| crystal | symmetry | system | method | computed band gap [eV] |
|---|---|---|---|---|
| Al3Ga2IrSc3 (10-10) surface | P-62m, No. 189 | 23.0 Å film | MGGAC | 0.00 |
| CInZr6 | R-3, No. 148 | - | DFT (PBEsol) | 0.00 |
| Mg3PdIn | C2/m | - | r2SCAN meta-GGA | 0.00 |
| CNO2Sc4 | I4/mmm, No. 139 | - | DFT (PBEsol) | 0.00 |
| Ag3Al2Zn3 (010) surface | C2/m, No. 12 | 11.4 Å film | DFT (PBEsol) | 0.00 |
| In5AsSb4 | I-4 | (100) surface, 5.1 Å film | HSE06 hybrid DFT | 0.55 |
| BiIn2S | Fddd, No. 70 | - | DFT (PBEsol) | 0.00 |
| Se2Te | C2/m, No. 12 | - | GW (G0W0@r2SCAN) | 0.63 |